Simulation summary

* neutral B atom interacting with a second neutral B atom in vacuum, lowest state identified, spin-unrestricted SCF: scalar-relativistic r²SCAN mean-square total spin ⟨S²⟩ at a distance of 0.25 Å 0.00, mean-square total spin ⟨S²⟩ at a distance of 0.3 Å 0.00, mean-square total spin ⟨S²⟩ at a distance of 0.35 Å 0.00, mean-square total spin ⟨S²⟩ at a distance of 0.4 Å 0.00, mean-square total spin ⟨S²⟩ at a distance of 0.45 Å 0.00, mean-square total spin ⟨S²⟩ at a distance of 0.5 Å 0.00
* pair of neutral O and La atoms in vacuum, lowest state identified, spin-unrestricted SCF: scalar-relativistic r²SCAN mean-square total spin ⟨S²⟩ at a distance of 1.2 Å 0.75, mean-square total spin ⟨S²⟩ at a distance of 1.3 Å 0.75, mean-square total spin ⟨S²⟩ at a distance of 1.4 Å 0.75, mean-square total spin ⟨S²⟩ at a distance of 1.5 Å 0.75
* pair of neutral Nb and Rh atoms in vacuum, lowest state identified, spin-unrestricted SCF: scalar-relativistic r²SCAN mean-square total spin ⟨S²⟩ at a distance of 1.3 Å 2.01, mean-square total spin ⟨S²⟩ at a distance of 1.4 Å 2.01, mean-square total spin ⟨S²⟩ at a distance of 1.5 Å 2.02, mean-square total spin ⟨S²⟩ at a distance of 1.6 Å 2.28, mean-square total spin ⟨S²⟩ at a distance of 1.8 Å 2.23, mean-square total spin ⟨S²⟩ at a distance of 2 Å 2.29
* pair of neutral Sr and Os atoms in vacuum, lowest state identified, spin-unrestricted SCF: scalar-relativistic r²SCAN mean-square total spin ⟨S²⟩ at a distance of 1.4 Å 0.00, mean-square total spin ⟨S²⟩ at a distance of 1.5 Å 0.00, mean-square total spin ⟨S²⟩ at a distance of 1.6 Å 0.00, mean-square total spin ⟨S²⟩ at a distance of 1.8 Å 2.02, mean-square total spin ⟨S²⟩ at a distance of 2 Å 2.04, mean-square total spin ⟨S²⟩ at a distance of 2.2 Å 2.06
* pair of neutral Hf and W atoms in vacuum, lowest state identified, spin-unrestricted SCF: scalar-relativistic r²SCAN mean-square total spin ⟨S²⟩ at a distance of 1.5 Å 0.00, mean-square total spin ⟨S²⟩ at a distance of 1.6 Å 2.01, mean-square total spin ⟨S²⟩ at a distance of 1.8 Å 2.02, mean-square total spin ⟨S²⟩ at a distance of 2 Å 2.42, mean-square total spin ⟨S²⟩ at a distance of 2.2 Å 6.06
* pair of neutral Na and Kr atoms in vacuum, lowest state identified, spin-unrestricted SCF: scalar-relativistic r²SCAN mean-square total spin ⟨S²⟩ at a distance of 0.5 Å 0.75, mean-square total spin ⟨S²⟩ at a distance of 0.6 Å 0.76, mean-square total spin ⟨S²⟩ at a distance of 0.7 Å 0.76, mean-square total spin ⟨S²⟩ at a distance of 0.8 Å 0.76, mean-square total spin ⟨S²⟩ at a distance of 0.9 Å 0.76, mean-square total spin ⟨S²⟩ at a distance of 1 Å 0.76
* pair of neutral Sn and Os atoms in vacuum, lowest state identified, spin-unrestricted SCF: scalar-relativistic r²SCAN mean-square total spin ⟨S²⟩ at a distance of 1.5 Å 0.03, mean-square total spin ⟨S²⟩ at a distance of 1.6 Å 2.03, mean-square total spin ⟨S²⟩ at a distance of 1.8 Å 2.02, mean-square total spin ⟨S²⟩ at a distance of 2 Å 2.06, mean-square total spin ⟨S²⟩ at a distance of 2.2 Å 2.17
* an isolated pair of neutral Mg and Sn atoms, lowest electronic state found, spin-unrestricted: scalar-relativistic r²SCAN mean-square total spin ⟨S²⟩ at a distance of 0.5 Å 0.00, mean-square total spin ⟨S²⟩ at a distance of 0.6 Å 0.00, mean-square total spin ⟨S²⟩ at a distance of 0.7 Å 0.00, mean-square total spin ⟨S²⟩ at a distance of 0.8 Å 0.81, mean-square total spin ⟨S²⟩ at a distance of 0.9 Å 2.01, mean-square total spin ⟨S²⟩ at a distance of 1 Å 2.01